Relaxed structures from a DFT study of SiCH2CHCH2 adsorbed on Ni/Si-terminated NiSi(010) (axes b < a < c)

They can include metastable forms and reference structures, such as a clean host or a free molecule. Learned potentials proposed many of the starting structures, and made any amorphous part.

A slab (C3H5Ni40Si41), relaxed in rev-vdW-DF2 with the first 32 atoms held:
89
Lattice="11.2008 0 0 -5.6004 10.3126 0 0 0 22.5" pbc="T T F"
Ni 1.742 0.04 6
Ni 7.342 0.04 6
Si -0.473 0.931 6
Si 5.128 0.931 6
Ni 1.058 2.618 6
Ni 6.659 2.618 6
Si 3.273 3.509 6
Si 8.873 3.509 6
Ni 1.742 5.196 6
Ni 7.343 5.196 6
Si -0.473 6.087 6
Si 5.128 6.087 6
Ni 1.058 7.774 6
Ni 6.659 7.774 6
Si -2.328 8.666 6
Si 3.273 8.666 6
Si 2.328 1.647 7.682
Si 7.928 1.647 7.682
Ni -1.058 2.538 7.682
Ni 4.542 2.538 7.682
Si 0.473 4.225 7.682
Si 6.073 4.225 7.682
Ni -1.742 5.117 7.682
Ni 3.858 5.117 7.682
Si -3.273 6.803 7.682
Si 2.328 6.803 7.682
Ni -1.058 7.695 7.682
Ni 4.542 7.695 7.682
Si 0.473 9.382 7.682
Si 6.073 9.382 7.682
Ni -1.742 10.273 7.682
Ni 3.858 10.273 7.682
Si -0.428 0.962 9.302
Ni 1.068 2.643 9.349
Ni 6.645 2.631 9.346
Si 5.154 6.09 9.333
Si 3.221 8.661 9.316
Ni 1.766 0.052 9.35
Ni 7.306 0.058 9.378
Si 5.108 0.94 9.367
Si 3.27 3.489 9.363
Si 8.89 3.538 9.356
Ni 1.739 5.187 9.399
Ni 7.357 5.204 9.361
Si -0.46 6.07 9.357
Ni 1.041 7.78 9.353
Ni 6.682 7.786 9.385
Si -2.318 8.677 9.358
Ni 3.849 10.305 10.876
Si 7.959 1.697 10.993
Ni -1.054 2.534 11.016
Si 6.031 4.199 11.006
Ni 3.865 5.102 10.989
Si -3.215 6.784 11.04
Si 2.377 6.806 11.005
Ni -1.052 7.672 11.014
Ni 4.523 7.702 10.955
Si 6.026 9.425 10.99
Si 2.303 1.63 11.054
Ni 4.506 2.512 11.082
Si 0.479 4.185 11.105
Ni -1.67 5.123 11.096
Si 0.42 9.392 11.061
Ni -1.737 10.267 11.081
Ni 7.383 0.115 12.489
Ni 7.315 5.208 12.513
Ni 6.591 7.801 12.457
Ni 1.199 7.857 12.526
Si 10.72 0.838 12.628
Ni 6.707 2.686 12.554
Ni 1.756 5.252 12.557
Si 5.187 6.053 12.622
Si 3.326 8.756 12.642
Ni 1.677 0.05 12.65
Ni 1.06 2.591 12.661
Si 3.193 3.494 12.697
Si 8.819 3.508 12.658
Si -2.471 8.574 12.663
Si 5.24 0.999 12.778
Si -0.374 6.172 12.795
H -0.372 8.681 13.919
Si 3.346 0.471 14.093
C -1.372 8.298 14.231
C -1.2 6.78 14.472
H -2.159 6.277 14.675
H -0.51 6.574 15.308
C -1.888 9.28 15.299
H -2.832 8.948 15.758
H -1.149 9.494 16.088

A slab (C3H5Ni40Si41), relaxed in rev-vdW-DF2 with the first 32 atoms held:
89
Lattice="11.2008 0 0 -5.6004 10.3126 0 0 0 22.5" pbc="T T F"
Ni 1.742 0.04 6
Ni 7.342 0.04 6
Si -0.473 0.931 6
Si 5.128 0.931 6
Ni 1.058 2.618 6
Ni 6.659 2.618 6
Si 3.273 3.509 6
Si 8.873 3.509 6
Ni 1.742 5.196 6
Ni 7.343 5.196 6
Si -0.473 6.087 6
Si 5.128 6.087 6
Ni 1.058 7.774 6
Ni 6.659 7.774 6
Si -2.328 8.666 6
Si 3.273 8.666 6
Si 2.328 1.647 7.682
Si 7.928 1.647 7.682
Ni -1.058 2.538 7.682
Ni 4.542 2.538 7.682
Si 0.473 4.225 7.682
Si 6.073 4.225 7.682
Ni -1.742 5.117 7.682
Ni 3.858 5.117 7.682
Si -3.273 6.803 7.682
Si 2.328 6.803 7.682
Ni -1.058 7.695 7.682
Ni 4.542 7.695 7.682
Si 0.473 9.382 7.682
Si 6.073 9.382 7.682
Ni -1.742 10.273 7.682
Ni 3.858 10.273 7.682
Si -0.422 0.901 9.316
Si 8.823 3.532 9.288
Ni 7.332 5.228 9.324
Si -0.457 6.112 9.327
Ni 7.327 0.04 9.385
Ni 1.761 0.053 9.376
Si 5.109 0.946 9.381
Ni 1.107 2.628 9.379
Ni 6.63 2.634 9.378
Si 3.306 3.519 9.389
Ni 1.767 5.205 9.351
Si 5.097 6.094 9.371
Ni 1.062 7.793 9.366
Ni 6.644 7.778 9.367
Si 3.259 8.647 9.355
Si -2.328 8.692 9.358
Ni -1.044 2.526 10.825
Si 8.011 1.667 10.971
Si 0.421 4.269 10.968
Si 6.094 4.261 11.008
Ni -1.744 5.124 10.951
Si -3.277 6.778 11.046
Ni -1.082 7.708 11.002
Si 6.031 9.354 11.018
Ni 3.867 10.243 10.996
Ni 3.897 0.008 11.107
Si 2.353 1.67 11.102
Ni 4.53 2.563 11.14
Ni 3.89 5.087 11.117
Si 2.32 6.761 11.057
Ni 4.493 7.667 11.083
Si 0.431 9.404 11.073
Ni 1.664 0.066 12.542
Ni 7.352 0.137 12.522
Ni 0.886 2.676 12.487
Ni 6.795 2.699 12.577
Si 9.032 3.422 12.618
Ni 7.484 5.142 12.64
Ni 1.649 5.202 12.571
Ni 1.017 7.791 12.558
Ni 6.665 7.801 12.572
Si -2.446 8.649 12.599
Si -0.483 0.904 12.658
Si -0.477 6.054 12.669
Si 5.227 6.114 12.74
Si 3.121 8.666 12.674
Si 5.251 1.05 12.846
Si 3.051 3.423 12.834
Si 5.775 4.162 13.879
H 3.362 0.543 14.435
C 4.2 1.259 14.456
C 3.655 2.694 14.584
H 2.71 2.671 15.158
H 4.823 1.003 15.332
C 4.649 3.636 15.303
H 4.139 4.529 15.697
H 5.174 3.124 16.126

A slab (C3H5Ni40Si41), relaxed in rev-vdW-DF2 with the first 32 atoms held:
89
Lattice="11.2008 0 0 -5.6004 10.3126 0 0 0 22.5" pbc="T T F"
Ni 1.742 0.04 6
Ni 7.342 0.04 6
Si -0.473 0.931 6
Si 5.128 0.931 6
Ni 1.058 2.618 6
Ni 6.659 2.618 6
Si 3.273 3.509 6
Si 8.873 3.509 6
Ni 1.742 5.196 6
Ni 7.343 5.196 6
Si -0.473 6.087 6
Si 5.128 6.087 6
Ni 1.058 7.774 6
Ni 6.659 7.774 6
Si -2.328 8.666 6
Si 3.273 8.666 6
Si 2.328 1.647 7.682
Si 7.928 1.647 7.682
Ni -1.058 2.538 7.682
Ni 4.542 2.538 7.682
Si 0.473 4.225 7.682
Si 6.073 4.225 7.682
Ni -1.742 5.117 7.682
Ni 3.858 5.117 7.682
Si -3.273 6.803 7.682
Si 2.328 6.803 7.682
Ni -1.058 7.695 7.682
Ni 4.542 7.695 7.682
Si 0.473 9.382 7.682
Si 6.073 9.382 7.682
Ni -1.742 10.273 7.682
Ni 3.858 10.273 7.682
Si -0.415 0.937 9.293
Si 8.805 3.525 9.293
Ni 1.782 5.2 9.346
Si -0.418 6.118 9.304
Ni 6.646 7.773 9.345
Si 3.247 8.627 9.344
Ni 1.771 0.047 9.35
Ni 7.324 0.037 9.385
Si 5.121 0.937 9.369
Ni 1.091 2.643 9.363
Ni 6.62 2.634 9.355
Si 3.311 3.52 9.387
Ni 7.301 5.216 9.39
Si 5.092 6.066 9.387
Ni 1.072 7.794 9.377
Si -2.3 8.694 9.362
Ni -1.087 2.555 10.857
Ni -1.714 5.151 10.885
Ni 3.856 10.27 10.882
Si 2.331 1.624 11.03
Si 7.983 1.681 10.972
Si 0.462 4.27 11
Si -3.221 6.849 10.985
Ni -1.039 7.71 11.033
Ni 4.519 7.656 11.038
Si 6.007 9.372 10.967
Ni 4.519 2.518 11.112
Si 6.036 4.208 11.098
Si 2.323 6.721 11.084
Si 0.481 9.382 11.113
Ni -1.676 10.306 11.106
Ni 3.876 5.049 11.165
Ni 0.844 2.596 12.444
Ni 1.651 0.059 12.504
Ni 7.435 0.121 12.52
Ni 7.443 5.256 12.469
Ni 6.702 7.87 12.514
Si 10.667 0.831 12.631
Ni 6.853 2.709 12.561
Si 9.001 3.558 12.629
Si -0.426 6.014 12.62
Ni 1.088 7.768 12.614
Si -2.413 8.695 12.625
Si 3.233 8.669 12.633
Ni 1.701 5.144 12.736
Si 5.305 6.172 12.719
Si 5.31 1.034 12.785
Si 2.988 3.215 12.788
Si 3.553 5.428 14.034
C 4.481 1.324 14.512
C 3.673 2.632 14.493
H 5.457 3.887 14.575
H 3.836 0.464 14.755
C 4.407 3.905 14.935
H 2.755 2.516 15.099
H 5.279 1.361 15.274
H 4.443 4.029 16.031

A slab (C3H5Ni40Si41), relaxed in rev-vdW-DF2 with the first 32 atoms held:
89
Lattice="11.2008 0 0 -5.6004 10.3126 0 0 0 22.5" pbc="T T F"
Ni 1.742 0.04 6
Ni 7.342 0.04 6
Si -0.473 0.931 6
Si 5.128 0.931 6
Ni 1.058 2.618 6
Ni 6.659 2.618 6
Si 3.273 3.509 6
Si 8.873 3.509 6
Ni 1.742 5.196 6
Ni 7.343 5.196 6
Si -0.473 6.087 6
Si 5.128 6.087 6
Ni 1.058 7.774 6
Ni 6.659 7.774 6
Si -2.328 8.666 6
Si 3.273 8.666 6
Si 2.328 1.647 7.682
Si 7.928 1.647 7.682
Ni -1.058 2.538 7.682
Ni 4.542 2.538 7.682
Si 0.473 4.225 7.682
Si 6.073 4.225 7.682
Ni -1.742 5.117 7.682
Ni 3.858 5.117 7.682
Si -3.273 6.803 7.682
Si 2.328 6.803 7.682
Ni -1.058 7.695 7.682
Ni 4.542 7.695 7.682
Si 0.473 9.382 7.682
Si 6.073 9.382 7.682
Ni -1.742 10.273 7.682
Ni 3.858 10.273 7.682
Ni 7.314 0.055 9.35
Si -0.462 0.932 9.335
Si 8.852 3.507 9.344
Ni 7.383 5.219 9.341
Si 5.191 6.114 9.289
Si 3.241 8.663 9.316
Ni 1.772 0.048 9.355
Si 5.107 0.959 9.385
Ni 1.058 2.596 9.386
Ni 6.642 2.627 9.377
Si 3.266 3.479 9.374
Ni 1.731 5.191 9.392
Si -0.503 6.119 9.372
Ni 1.034 7.794 9.358
Ni 6.694 7.808 9.361
Si -2.263 8.684 9.412
Si 0.312 4.166 10.92
Ni 3.93 5.128 10.875
Ni 3.825 10.251 10.927
Ni -1.188 2.481 11.024
Si 6.06 4.264 10.965
Si -3.222 6.839 11.028
Si 2.4 6.847 10.966
Ni 4.543 7.692 10.986
Si 6.034 9.404 10.992
Si 2.385 1.688 11.1
Si 7.885 1.654 11.082
Ni 4.51 2.573 11.143
Ni -1.738 5.114 11.072
Si 0.493 9.348 11.073
Ni -1.7 10.3 11.11
Ni -1.05 7.676 11.189
Ni 1.843 5.047 12.177
Ni 0.849 2.559 12.452
Ni 7.31 5.296 12.473
Ni 6.631 7.831 12.537
Ni 7.414 0.033 12.6
Ni 1.662 0.083 12.563
Ni 6.605 2.761 12.583
Ni 1.148 7.745 12.562
Si 10.662 0.786 12.664
Si 5.312 0.905 12.673
Si 5.187 6.086 12.727
Si 3.298 8.611 12.714
Si -2.456 8.688 12.712
Si 8.8 3.588 12.753
Si -0.237 5.898 12.754
Si 3.986 4.054 13.041
Si 1.849 3.763 13.999
C -1.581 3.875 14.481
C -0.611 5.084 14.524
H -1.065 2.953 14.795
H -1.094 5.901 15.092
H 8.787 4.026 15.189
C 0.722 4.729 15.243
H 1.278 5.639 15.523
H 0.524 4.157 16.164

A slab (C3H5Ni40Si41), relaxed in rev-vdW-DF2 with the first 32 atoms held:
89
Lattice="11.2008 0 0 -5.6004 10.3126 0 0 0 22.5" pbc="T T F"
Ni 1.742 0.04 6
Ni 7.342 0.04 6
Si -0.473 0.931 6
Si 5.128 0.931 6
Ni 1.058 2.618 6
Ni 6.659 2.618 6
Si 3.273 3.509 6
Si 8.873 3.509 6
Ni 1.742 5.196 6
Ni 7.343 5.196 6
Si -0.473 6.087 6
Si 5.128 6.087 6
Ni 1.058 7.774 6
Ni 6.659 7.774 6
Si -2.328 8.666 6
Si 3.273 8.666 6
Si 2.328 1.647 7.682
Si 7.928 1.647 7.682
Ni -1.058 2.538 7.682
Ni 4.542 2.538 7.682
Si 0.473 4.225 7.682
Si 6.073 4.225 7.682
Ni -1.742 5.117 7.682
Ni 3.858 5.117 7.682
Si -3.273 6.803 7.682
Si 2.328 6.803 7.682
Ni -1.058 7.695 7.682
Ni 4.542 7.695 7.682
Si 0.473 9.382 7.682
Si 6.073 9.382 7.682
Ni -1.742 10.273 7.682
Ni 3.858 10.273 7.682
Ni 1.059 2.627 9.337
Ni 6.644 2.623 9.347
Si 8.853 3.486 9.334
Si -0.43 6.106 9.334
Ni 1.746 0.07 9.355
Ni 7.341 0.05 9.363
Si -0.496 0.946 9.356
Si 5.108 0.942 9.366
Si 3.28 3.518 9.361
Ni 1.766 5.204 9.369
Ni 7.334 5.173 9.382
Si 5.122 6.086 9.364
Ni 1.069 7.796 9.401
Ni 6.658 7.793 9.38
Si -2.306 8.713 9.353
Si 3.268 8.678 9.356
Si -3.107 6.779 10.864
Si 7.918 1.643 11.035
Ni -1.079 2.533 11.011
Si 0.486 4.185 11.026
Ni -1.676 5.07 10.966
Ni -1.05 7.722 11.049
Ni 4.516 7.691 11.016
Si 0.452 9.432 11.041
Si 5.976 9.466 10.969
Si 2.317 1.657 11.054
Ni 4.507 2.532 11.057
Si 6.026 4.213 11.061
Ni 3.878 5.108 11.094
Si 2.387 6.809 11.064
Ni -1.728 10.297 11.083
Ni 3.845 10.274 11.101
Ni 6.711 7.782 12.194
Ni 1.698 0.041 12.531
Ni 7.426 5.278 12.493
Ni 1.067 7.842 12.501
Ni 7.343 0.078 12.594
Ni 1.038 2.644 12.612
Ni 6.676 2.669 12.586
Ni 1.726 5.225 12.566
Si -0.371 6.098 12.6
Si -0.443 0.948 12.717
Si 5.22 0.939 12.724
Si 3.168 3.482 12.701
Si 8.806 3.476 12.66
Si 5.22 6.148 12.709
Si -2.394 8.643 12.762
Si 3.224 8.608 12.787
Si -3.5 6.905 14.068
C 4.159 8.15 14.415
C 4.843 6.767 14.532
H 4.939 8.931 14.483
H 4.169 6.054 15.034
C 6.187 6.862 15.305
H 3.469 8.312 15.262
H 6.355 5.955 15.909
H 6.196 7.724 15.992
